Calculated properties

| crystal | symmetry | system | method | remark | electron affinity [eV] |
|---|---|---|---|---|---|
| Cd3Zn2Se2Te3 | Imm2 | (100)-oriented surface, film 8.7 angstroms in thickness | PBEsol+D3(BJ) | - | 4.02 |
| SrV3O8 | C2/m | (110)-oriented surface, film 9.3 angstroms in thickness | HISS | - | 3.79 |
| Cs2Zn2STe2 | C2/m | (110)-oriented surface, film 4.1 angstroms in thickness | r²SCAN | - | 1.35 |
| Al5P2As2Sb | Cm | (010)-oriented surface, film 6.0 angstroms in thickness | optB86b-vdW | - | 5.13 |
| Rb2MnHgCl6 | R-3 | (10-10)-oriented surface, film 8.4 angstroms in thickness | HSE06 | not the ground state | 3.17 |
| K2CdGeO4 | I-4 | (100)-oriented surface, film 11.8 angstroms in thickness | HISS | - | 2.77 |
| CaMg2PBi | P3m1 | (11-20)-oriented surface, film 4.5 angstroms in thickness | HISS | - | 2.88 |
| hexagonal cesium vanadium trichloride | P6_3/mmc | (11-20)-oriented surface, film 10.8 angstroms in thickness | HSE06 | not the ground state | 1.95 |
| In3GaNAs3 | Cm | (010)-oriented surface, film 6.0 angstroms in thickness | HSE06 | - | 4.22 |
| Ca2CdO3 | Immm | (001)-oriented surface, film 10.0 angstroms in thickness | r²SCAN | - | 1.61 |
| Ga3Al2P3Sb2 | R3m | (11-20)-oriented surface, film 8.1 angstroms in thickness | optPBE-vdW | - | 4.20 |
| Sr3V2O8 (strontium orthovanadate) | C2 | (100)-oriented surface, film 13.1 angstroms in thickness | BLYP | - | 1.98 |
| Mg3Bi2 (magnesium bismuthide) | R-3c | (0001)-oriented surface, film 14.3 angstroms in thickness | LAK | - | 4.43 |
| β-silver cadmium iodide | I-42m | (101)-oriented surface, film 22.7 angstroms in thickness | LDA | - | 4.41 |
| TiBr2 | - | V substituting for Ti in a sheet, 25% V | LDA | doubtful: the cells may be in different spin or electronic states, so their differences needn't come from the stated change | 4.22 |
| CdHgSe2 | Cm | (010)-oriented surface, film 10.8 angstroms in thickness | r²SCAN | - | 4.66 |
| BeCN2 | I-42d | (110)-oriented surface, film 10.9 angstroms in thickness | PBEsol | - | 2.44 |
| GaAl2As3 | P3m1 | (11-20)-oriented surface, film 6.0 angstroms in thickness | HSE06@PBE | - | 4.69 |
| BaSrTe2 | P4/mmm | (110) surface, 10.2 Å film | rev-vdW-DF2 | - | 2.77 |
| SnPtO4 | I4_1md | (110)-oriented surface, film 9.3 angstroms in thickness | PBEsol | - | 6.31 |
| ZnMoF6 | C2/m | sheet, 1 layer | r²SCAN+rVV10 | - | 6.00 |
| HgZnSeTe | Pmn21 | (100) surface, 8.5 Å film | r²SCAN+SOC | - | 4.00 |
| GeSi5 | R32 | (10-11)-oriented surface, H-terminated 11.1 Å slab | SCAN | - | 3.41 |
| InAl4As3Sb2 | Cm | (010)-oriented surface, film 6.3 angstroms in thickness | PBEsol | - | 4.98 |
| MgBi2Te4 | - | atomically thin sheet | HISS | - | 3.97 |
| RbNa2SbO4 | I-42m | (100)-oriented surface, film 8.9 angstroms in thickness | PBEsol | - | 3.80 |
| ZrHgS2 | R-3m | (11-20)-oriented surface, film 3.6 angstroms in thickness | r²SCAN | - | 4.67 |
| RaSrCdSb2 | Cmc21 | (010) surface, 9.4 Å film | HSE06 | - | 1.77 |
| LaYO3 | R-3 | (10-11) surface, 9.8 Å film | SG4 | - | 1.01 |
| CaZnSbH | R-3m | (11-20)-oriented surface, film 6.5 angstroms in thickness | optB88-vdW | - | 3.20 |
| Al2B2P3As | P3m1 | (11-20)-oriented surface, film 5.3 angstroms in thickness | PBEsol+D3 | - | 4.68 |
| Mg2HgZn2Se5 | I-4m2 | (100)-oriented surface, film 6.2 angstroms in thickness | PBEsol+D3 | - | 3.66 |